Calculated properties

We ran r2SCAN+rVV10 on TiO2 (rutile) (epitaxial (110) film at +1% misfit strain, orthorhombic Imma) (remark: not checked against measurements; its symmetry isn't settled) and found that its strain energy E_strain relative to the zero-stress cell is 10.1 meV per formula unit and its mean in-plane stress σ∥ (tension positive) is 4.7 GPa. When perovskite SrTiO3 with 4 Ca for Sr in 8 formula units (one quasi-random cell, (001) film at -3% biaxial strain, space group P42mc) is calculated with DFT (LDA) (remark: not checked against measurements; the perovskite cell's tilts and polarity may come from its cation order; for one orientation of the dopants), the strain energy E_strain relative to the zero-stress cell is 95.0 meV per formula unit. When perovskite-type SrHfO3 (epitaxial (001) film, -2% in-plane biaxial strain, P21/m symmetry) is calculated with r2SCAN+rVV10 (remark: not checked against measurements), the strain energy E_strain relative to the zero-stress cell is 56.5 meV per formula unit and the mean in-plane stress σ∥ (tension positive) is -6.6 GPa. We ran r2SCAN+rVV10 on NaCl-type MgO with 2 Be substituted for Mg per 16 formula units (single SQS, (111) film under +2% biaxial strain, space group P1) (remark: not checked against measurements) and found that its strain energy E_strain relative to the zero-stress cell is 15.8 meV per formula unit and its mean in-plane stress σ∥ (tension positive) is 6.7 GPa. When perovskite-type SrTiO3 ((110) epi layer, fully strained to SrRuO3, sp. gr. C1c1) is calculated with DFT-PBEsol (remark: not checked against measurements), the strain energy E_strain relative to the zero-stress cell is 0.0 meV per formula unit, the mean in-plane stress σ∥ (tension positive) is 0.5 GPa and the biaxial strain ε (ε > 0 for tension) is 0.19 %. We ran r2SCAN+rVV10 on TiO2 (rutile) ((100) film strained 25% of the way to the lattice of WO2, space group Pnnm) (remark: not checked against measurements) and found that its strain energy E_strain relative to the zero-stress cell is 11.1 meV per formula unit, its mean in-plane stress σ∥ (tension positive) is -2.1 GPa, its in-plane strain imposed via the basal lattice parameter (positive = tensile) is 1.65 % and its in-plane strain imposed via lattice parameter c (positive = tensile) is -1.51 %. We ran r2SCAN+rVV10 on the anatase polymorph of TiO2 with 1 O-site vacancy and substitution of 2 Ti by Al per 8 formula units (lowest arrangement found, (101) film at 0% biaxial strain, space group P-1) (remark: not checked against measurements; the anatase cell is partly reconstructed; for one orientation of the dopants) and found that its strain energy E_strain relative to the zero-stress cell is 0.0 meV per formula unit and its mean in-plane stress σ∥ (tension positive) is 0.0 GPa. When perovskite-type SrZrO3 (biaxially strained (001) film, ε = 0%, Pnma structure) is calculated with DFT-PBEsol (remark: not checked against measurements), the strain energy E_strain relative to the zero-stress cell is 0.2 meV per formula unit and the mean in-plane stress σ∥ (tension positive) is 0.1 GPa. When perovskite-type LaAlO3 (epitaxial (001) film, -2% in-plane biaxial strain, I4/mcm symmetry) is calculated with DFT (LDA) (remark: not checked against measurements), the strain energy E_strain relative to the zero-stress cell is 43.8 meV per formula unit and the mean in-plane stress σ∥ (tension positive) is -7.7 GPa. When a rutile TiO2 supercell (8 formula units) containing 1 oxygen vacancy and 2 Al substituting for Ti (lowest arrangement found, (110) film strained 50% of the way to the lattice of MoO2, space group Cm) is calculated with DFT-PBEsol (remark: not checked against measurements), the strain energy E_strain relative to the zero-stress cell is 45.6 meV per formula unit, the mean in-plane stress σ∥ (tension positive) is 0.3 GPa, the in-plane strain imposed via the basal lattice parameter (positive = tensile) is 3.27 % and the in-plane strain imposed via lattice parameter c (positive = tensile) is -2.96 %. When a rutile TiO2 supercell (16 formula units) containing 1 oxygen vacancy and 2 Al substituting for Ti (lowest arrangement found, (110) film at -2% biaxial strain, space group Fmm2) is calculated with DFT-PBEsol (remark: not checked against measurements; the rutile cell can't hold a distortion that may lower it; for one orientation of the dopants), the strain energy E_strain relative to the zero-stress cell is 38.5 meV per formula unit and the mean in-plane stress σ∥ (tension positive) is -10.2 GPa. We ran DFT-PBEsol on rutile TiO2 ((111) film clamped to the lattice of RhO2, space group C2/m) (remark: not checked against measurements; its symmetry isn't settled) and found that its strain energy E_strain relative to the zero-stress cell is 27.9 meV per formula unit, its mean in-plane stress σ∥ (tension positive) is -5.1 GPa, its in-plane strain imposed via the basal lattice parameter (positive = tensile) is -2.74 % and its in-plane strain imposed via lattice parameter c (positive = tensile) is 4.78 %. We ran DFT-PBEsol on perovskite-type BaSnO3 (epitaxial (001) film, -1% in-plane biaxial strain, I4/mcm symmetry) (remark: not checked against measurements; functionals give different space groups) and found that its strain energy E_strain relative to the zero-stress cell is 10.5 meV per formula unit and its mean in-plane stress σ∥ (tension positive) is -2.7 GPa. We ran DFT-PBEsol on perovskite SrTiO3 ((111) film at 0% biaxial strain, space group Cc) (remark: not checked against measurements; its symmetry isn't settled) and found that its strain energy E_strain relative to the zero-stress cell is 0.0 meV per formula unit and its mean in-plane stress σ∥ (tension positive) is -0.2 GPa. We ran r2SCAN+rVV10 on Hf-substituted anatase TiO2 (1 Hf on Ti sites per 8 formula units) ((001) epitaxial film at a biaxial misfit strain of +2%, P2 phase) (remark: not checked against measurements) and found that its strain energy E_strain relative to the zero-stress cell is 25.6 meV per formula unit and its mean in-plane stress σ∥ (tension positive) is 5.6 GPa. When perovskite-type NaTaO3 (biaxially strained (001) film, ε = 0%, Pnma structure) is calculated with r2SCAN+rVV10 (remark: not checked against measurements), the strain energy E_strain relative to the zero-stress cell is -0.2 meV per formula unit and the mean in-plane stress σ∥ (tension positive) is -0.1 GPa. We ran DFT-PBEsol on perovskite-type SrTiO3 ((111) thin film commensurately strained to CaRuO3, film space group P-1) (remark: not checked against measurements) and found that its strain energy E_strain relative to the zero-stress cell is 57.8 meV per formula unit, its mean in-plane stress σ∥ (tension positive) is -7.8 GPa and its biaxial strain ε (ε > 0 for tension) is -2.17 %. When TiO2 (rutile) (epitaxial (111) film fully strained on IrO2, monoclinic Cm phase) is calculated with DFT (LDA) (remark: not checked against measurements; its symmetry isn't settled), the strain energy E_strain relative to the zero-stress cell is 35.4 meV per formula unit, the mean in-plane stress σ∥ (tension positive) is -1.9 GPa, the in-plane strain imposed via the basal lattice parameter (positive = tensile) is -2.46 % and the in-plane strain imposed via lattice parameter c (positive = tensile) is 7.55 %. When TiO2 (rutile) ((100) film strained 50% of the way to the lattice of RuO2, space group Pnn2) is calculated with DFT (LDA) (remark: not checked against measurements), the strain energy E_strain relative to the zero-stress cell is 26.8 meV per formula unit, the mean in-plane stress σ∥ (tension positive) is 4.5 GPa, the in-plane strain imposed via the basal lattice parameter (positive = tensile) is -1.33 % and the in-plane strain imposed via lattice parameter c (positive = tensile) is 2.71 %. We ran DFT-PBEsol on Hf-doped rutile TiO2 (1 Hf replacing Ti in 8 formula units) (epitaxial (110) film fully strained on MoO2, monoclinic Cm phase) (remark: not checked against measurements; for one orientation of the dopants) and found that its strain energy E_strain relative to the zero-stress cell is 207.1 meV per formula unit, its mean in-plane stress σ∥ (tension positive) is -13.0 GPa, its in-plane strain imposed via the basal lattice parameter (positive = tensile) is 4.63 % and its in-plane strain imposed via lattice parameter c (positive = tensile) is -6.83 %. When perovskite-type SrSnO3 (biaxially strained (001) film, ε = +2%, Pnma structure) is calculated with r2SCAN+rVV10 (remark: not checked against measurements), the strain energy E_strain relative to the zero-stress cell is 46.0 meV per formula unit and the mean in-plane stress σ∥ (tension positive) is 5.7 GPa. When perovskite-type SrTiO3 in which lanthanum replaces 1 of the strontium atoms and aluminum replaces 1 of the titanium atoms in 4 formula units (lowest-energy config. found, (001) film, ε_biaxial = -1%, SG P2) is calculated with DFT-PBEsol (remark: not checked against measurements; for one orientation of the dopants), the strain energy E_strain relative to the zero-stress cell is 4.5 meV per formula unit and the mean in-plane stress σ∥ (tension positive) is -2.0 GPa. We ran r2SCAN+rVV10 on Ba-doped SrTiO3 perovskite (1 Ba replacing Sr per 4 f.u.) (epitaxial (111) film, misfit strain -2%, Pm symmetry) (remark: not checked against measurements; for one orientation of the dopants) and found that its strain energy E_strain relative to the zero-stress cell is 56.9 meV per formula unit and its mean in-plane stress σ∥ (tension positive) is -8.1 GPa. We ran DFT (LDA) on rock-salt MgO with 1 Be for Mg in 16 formula units ((001) film at -2% biaxial strain, space group Cm) (remark: not checked against measurements) and found that its strain energy E_strain relative to the zero-stress cell is 15.7 meV per formula unit and its mean in-plane stress σ∥ (tension positive) is -7.4 GPa. When perovskite-type LaLuO3 (epitaxial (001) film, +3% in-plane biaxial strain, P21/m symmetry) is calculated with DFT-PBEsol (remark: not checked against measurements), the strain energy E_strain relative to the zero-stress cell is 97.4 meV per formula unit and the mean in-plane stress σ∥ (tension positive) is 7.1 GPa. We ran DFT-PBEsol on perovskite-type LaScO3 (biaxially strained (110) film, ε = -2%, Pnma structure) (remark: not checked against measurements) and found that its strain energy E_strain relative to the zero-stress cell is 25.3 meV per formula unit and its mean in-plane stress σ∥ (tension positive) is -4.3 GPa. We ran r2SCAN+rVV10 on Ruddlesden-Popper Ba3Zr2O7 ((001) film at +2% biaxial strain, space group Cmcm) (remark: not checked against measurements) and found that its strain energy E_strain relative to the zero-stress cell is 128.3 meV per formula unit and its mean in-plane stress σ∥ (tension positive) is 5.1 GPa. When perovskite-type BaZrO3 (epitaxial (111) film, 0% in-plane biaxial strain, C2/m symmetry) is calculated with r2SCAN+rVV10 (remark: not checked against measurements; its symmetry isn't settled), the strain energy E_strain relative to the zero-stress cell is 0.0 meV per formula unit and the mean in-plane stress σ∥ (tension positive) is 0.0 GPa. We ran DFT (LDA) on a rutile TiO2 supercell (16 formula units) containing 1 oxygen vacancy and 2 Al substituting for Ti (lowest-energy config. found, fully strained (100) epi film on RuO2, SG P1) (remark: not checked against measurements; the rutile cell can't hold a distortion that may lower it) and found that its strain energy E_strain relative to the zero-stress cell is 91.1 meV per formula unit, its mean in-plane stress σ∥ (tension positive) is 7.3 GPa, its in-plane strain imposed via the basal lattice parameter (positive = tensile) is -2.33 % and its in-plane strain imposed via lattice parameter c (positive = tensile) is 5.67 %. When rutile TiO2 with 1 Al for Ti and 1 F for O in 8 formula units (lowest arrangement found, (110) film at 0% biaxial strain, space group Cm) is calculated with r2SCAN+rVV10 (remark: not checked against measurements), the strain energy E_strain relative to the zero-stress cell is 0.0 meV per formula unit and the mean in-plane stress σ∥ (tension positive) is 0.0 GPa. We ran DFT-PBEsol on Ba-doped SrTiO3 perovskite (4 Ba replacing Sr per 8 f.u.) (one quasi-random cell, (001) film clamped to the lattice of SrRuO3, space group P42mc) (remark: not checked against measurements; for one orientation of the dopants) and found that its strain energy E_strain relative to the zero-stress cell is 4.9 meV per formula unit, its mean in-plane stress σ∥ (tension positive) is -1.7 GPa and its biaxial strain ε (ε > 0 for tension) is -1.04 %. When the layered Ruddlesden-Popper perovskite Ba2TiO4 (epitaxial (001) film, -2% in-plane biaxial strain, I4/mmm symmetry) is calculated with r2SCAN+rVV10 (remark: not checked against measurements), the strain energy E_strain relative to the zero-stress cell is 58.4 meV per formula unit and the mean in-plane stress σ∥ (tension positive) is -5.0 GPa.